First-principles data

Compound	Symmetry	Functional	Computed band gap Eg [eV]
Na2AgBi	P63/mmc	DFT-HSE06	0.0
CaSiZn	P6₃/mmc	r2SCAN+rVV10	0.0
CaCu₂	Imma	rev-vdW-DF2	0.0
Na4BaAs2	R-3m	DFT-HSE06	1.2